{"compound": "Al5 As2 P3", "space_group": "R3m, no. 160", "system": "tin dopant on an arsenic site (site 1 of 2), 1 in 8", "method": "PBE+D3(BJ)", "remark": "doubtful: the moment doesn't fit the electron count, so bands are partly filled on this k-mesh", "cell spin magnetic moment [Bohr magnetons]": 0.556, "largest on-site spin moment [Bohr magnetons]": 0.246}
{"compound": "ScAlN2", "space_group": "Pna21", "system": "neutral N vacancy (site 2 of 2), 32-atom cell", "method": "r2SCAN meta-GGA", "cell spin magnetic moment [Bohr magnetons]": 1, "largest on-site spin moment [Bohr magnetons]": 0.090}
{"compound": "BeBr₂ (beryllium bromide)", "space_group": "Ibam, no. 72", "system": "neutral bromine vacancy, 30-atom cell", "method": "r2SCAN meta-GGA", "cell spin magnetic moment [Bohr magnetons]": 1, "largest on-site spin moment [Bohr magnetons]": 0.167}
{"compound": "ScYO₃ (scandium yttrium oxide)", "space_group": "C2/m, no. 12", "system": "neutral yttrium vacancy, 30-atom cell", "method": "DFT (PBEsol)", "cell spin magnetic moment [Bohr magnetons]": 2.999, "largest on-site spin moment [Bohr magnetons]": 0.522}
{"compound": "NiAs-type CrTe", "system": "bromine dopant on a tellurium site, 16.7% Br", "method": "HSEsol", "cell spin magnetic moment [Bohr magnetons]": 25, "largest on-site spin moment [Bohr magnetons]": 4.070}
{"compound": "Sc₄In₃N₇ (scandium indium nitride)", "space_group": "C2/m, no. 12", "system": "neutral indium vacancy (site 2 of 2), 42-atom cell", "method": "DFT (PBE)", "remark": "doubtful: the moment doesn't fit the electron count, so bands are partly filled on this k-mesh", "cell spin magnetic moment [Bohr magnetons]": 2.289, "largest on-site spin moment [Bohr magnetons]": 0.249}
{"compound": "Ga1 In1 S1 Se1", "system": "lead dopant on an indium site in a sheet, 1 in 9", "method": "HSE06 hybrid DFT", "remark": "doubtful", "cell spin magnetic moment [Bohr magnetons]": 1}
{"compound": "quartz (SiO₂)", "space_group": "P3₁21, no. 152", "system": "boron dopant on a silicon site, 16.7% B", "method": "DFT (PBE)", "cell spin magnetic moment [Bohr magnetons]": 1, "largest on-site spin moment [Bohr magnetons]": 0.196}
{"compound": "GaAs (gallium arsenide)", "system": "neutral arsenic on the gallium site, 54-atom cell", "method": "r2SCAN+rVV10", "remark": "doubtful", "cell spin magnetic moment [Bohr magnetons]": 0.250, "largest on-site spin moment [Bohr magnetons]": 0.027}
{"compound": "BaHfO2S", "space_group": "P4mm", "system": "neutral Hf interstitial, 30-atom cell", "method": "DFT (PBEsol)", "remark": "doubtful", "cell spin magnetic moment [Bohr magnetons]": 0.248, "largest on-site spin moment [Bohr magnetons]": 0.084}
{"compound": "InSc₃N₄ (indium scandium nitride)", "space_group": "Pmm2, no. 25", "system": "manganese dopant on a scandium site (site 3 of 3), under +2% of biaxial strain in the (001) plane ({10-10} on the underlying hexagonal axes), 1 in 12", "method": "r2SCAN meta-GGA", "cell spin magnetic moment [Bohr magnetons]": 4, "largest on-site spin moment [Bohr magnetons]": 3.372}
{"compound": "Mg1 S4 Se1 Zn4", "space_group": "Cm, no. 8", "system": "neutral zinc vacancy (site 1 of 4), 30-atom cell", "method": "DFT (PBEsol)", "remark": "doubtful", "cell spin magnetic moment [Bohr magnetons]": 0.189, "largest on-site spin moment [Bohr magnetons]": 0.035}
{"compound": "LuYTa₂O₈ (lutetium yttrium tantalum oxide)", "space_group": "C2, no. 5", "system": "nitrogen dopant on an oxygen site (site 1 of 4), 12.5% N", "method": "DFT (PBEsol)", "cell spin magnetic moment [Bohr magnetons]": 1, "largest on-site spin moment [Bohr magnetons]": 0.499}
{"compound": "InGa₇Se₈ (indium gallium selenide)", "space_group": "P3m1, no. 156", "system": "neutral gallium vacancy (site 4 of 7), 48-atom cell", "method": "DFT-LDA", "remark": "doubtful", "cell spin magnetic moment [Bohr magnetons]": 0.123, "largest on-site spin moment [Bohr magnetons]": 0.012}
{"compound": "Li₃TaO₄ (lithium tantalum oxide)", "space_group": "Pmn2₁, no. 31", "system": "neutral interstitial tantalum, 32-atom cell", "method": "DFT (PBE)", "cell spin magnetic moment [Bohr magnetons]": 1, "largest on-site spin moment [Bohr magnetons]": 0.630}
{"compound": "AuI (gold iodide)", "space_group": "P4₂/ncm, no. 138", "system": "tellurium dopant on an iodine site, under +3% of biaxial strain in the (001) plane, 25% Te", "method": "r2SCAN+D4", "remark": "doubtful: the moment doesn't fit the electron count, so bands are partly filled on this k-mesh", "cell spin magnetic moment [Bohr magnetons]": 0.788, "largest on-site spin moment [Bohr magnetons]": 0.381}
{"compound": "Li4OI2", "system": "neutral Li vacancy (9-fold site) in a sheet, 28-atom cell", "method": "DFT (PBEsol)", "remark": "doubtful: the moment doesn't fit the electron count, so bands are partly filled on this k-mesh", "cell spin magnetic moment [Bohr magnetons]": 0.769, "largest on-site spin moment [Bohr magnetons]": 0.219}
{"compound": "Ga₂Al₃As₅ (gallium aluminum arsenide)", "space_group": "Cm, no. 8", "system": "lead dopant on a gallium site (site 2 of 2), 1 in 6", "method": "BLYP", "remark": "doubtful", "cell spin magnetic moment [Bohr magnetons]": 0.217, "largest on-site spin moment [Bohr magnetons]": 0.034}
{"compound": "Ta3VO10", "space_group": "Amm2", "system": "Hf substituting for Ta (site 3 of 3), 1 in 9", "method": "r2SCAN meta-GGA", "cell spin magnetic moment [Bohr magnetons]": 1, "largest on-site spin moment [Bohr magnetons]": 0.235}
{"compound": "Al1 As1 Ga2 P2", "space_group": "P3m1, no. 156", "system": "neutral arsenic vacancy, 24-atom cell", "method": "DFT (PBEsol)", "remark": "doubtful: the moment doesn't fit the electron count, so bands are partly filled on this k-mesh", "cell spin magnetic moment [Bohr magnetons]": 0.850, "largest on-site spin moment [Bohr magnetons]": 0.064}
{"compound": "Mo4 S1 Se7", "space_group": "P3m1, no. 156", "system": "neutral molybdenum vacancy (site 4 of 4), 36-atom cell", "method": "DFT-LDA", "cell spin magnetic moment [Bohr magnetons]": 0.031, "largest on-site spin moment [Bohr magnetons]": 0.008}
{"compound": "ZnO (zinc oxide)", "space_group": "R3m, no. 160", "system": "neutral zinc vacancy, under +1% of biaxial strain in the (111) plane, 32-atom cell", "method": "DFT (PBE)", "remark": "doubtful: the moment doesn't fit the electron count, so bands are partly filled on this k-mesh", "cell spin magnetic moment [Bohr magnetons]": 1.59, "largest on-site spin moment [Bohr magnetons]": 0.198}
{"compound": "antiperovskite Y₃TlC", "space_group": "Pm-3m, no. 221", "system": "neutral yttrium on the thallium site, 40-atom cell", "method": "TPSS", "cell spin magnetic moment [Bohr magnetons]": 3.965, "largest on-site spin moment [Bohr magnetons]": 0.745}
{"compound": "CaZrTa2O8", "space_group": "C2", "system": "W substituting for Ta (site 2 of 2), 1 in 4", "method": "DFT (PBEsol)", "cell spin magnetic moment [Bohr magnetons]": 1, "largest on-site spin moment [Bohr magnetons]": 0.673}
{"compound": "zinc-blende AlP", "space_group": "F-43m", "system": "neutral P vacancy, 32-atom cell", "method": "PBE+D3(BJ)", "cell spin magnetic moment [Bohr magnetons]": 0.999, "largest on-site spin moment [Bohr magnetons]": 0.035}
{"compound": "8H-SiC", "space_group": "P6₃mc, no. 186", "system": "nitrogen dopant on a carbon site (site 1 of 4), 4.17% N", "method": "DFT-LDA", "remark": "doubtful", "cell spin magnetic moment [Bohr magnetons]": 0.000, "largest on-site spin moment [Bohr magnetons]": 0.000}
{"compound": "Al4 As1 P3", "space_group": "Pm, no. 6", "system": "neutral interstitial phosphorus, 32-atom cell", "method": "DFT (PBE)", "remark": "doubtful", "cell spin magnetic moment [Bohr magnetons]": 0.319, "largest on-site spin moment [Bohr magnetons]": 0.046}
{"compound": "Mg4AsBr3Cl2", "space_group": "P-62m", "system": "Cu substituting for Mg (next to 2 As and 3 Br), 12.5% Cu", "method": "DFT (PBEsol)", "remark": "doubtful", "cell spin magnetic moment [Bohr magnetons]": 0.998}
{"compound": "MgCd₃Zn₂O₆ (magnesium cadmium zinc oxide)", "space_group": "P3m1, no. 156", "system": "copper dopant on a zinc site (site 2 of 2), 25% Cu", "method": "DFT (PBEsol)", "remark": "doubtful: the moment doesn't fit the electron count, so bands are partly filled on this k-mesh", "cell spin magnetic moment [Bohr magnetons]": 0.811, "largest on-site spin moment [Bohr magnetons]": 0.456}
{"compound": "HfZrS₄ (hafnium zirconium sulfide)", "space_group": "P-3m1, no. 164", "system": "phosphorus dopant on a sulfur site (next to 3 Hf), under +1.5% of biaxial strain in the (0001) plane, 1 in 16", "method": "HSE06 hybrid DFT", "remark": "doubtful", "cell spin magnetic moment [Bohr magnetons]": 0.500, "largest on-site spin moment [Bohr magnetons]": 0.123}
{"compound": "ScInSi2O7", "space_group": "C2", "system": "Pb substituting for In, 1 in 4", "method": "DFT (PBEsol)", "cell spin magnetic moment [Bohr magnetons]": 1, "largest on-site spin moment [Bohr magnetons]": 0.148}
{"compound": "Li₂GaAlO₄ (lithium gallium aluminum oxide)", "space_group": "C2/m, no. 12", "system": "neutral aluminum vacancy, 32-atom cell", "method": "DFT (PBE)", "cell spin magnetic moment [Bohr magnetons]": 3, "largest on-site spin moment [Bohr magnetons]": 0.398}